Calculated properties

MgZrF6 (Fm-3m) was studied in DFT-PBEsol, where its shear modulus (Hill average) equals 37.79 GPa, its Young's modulus (Hill average) equals 97.95 GPa, its elastic constant C11 equals 197.2 GPa, its elastic constant C12 equals 21.39 GPa and its elastic constant C44 equals 19.72 GPa.

strontium iridium germanide (SrIrGe2) (R-3m) was studied in PET-OMAD-S (machine-learned potential), where its shear modulus (Hill average) equals 28.38 GPa, its Young's modulus (Hill average) equals 76.04 GPa, its elastic constant C11 equals 160.8 GPa, its elastic constant C12 equals 92.59 GPa, its elastic constant C13 equals 40.00 GPa and its elastic constant C33 equals 94.64 GPa.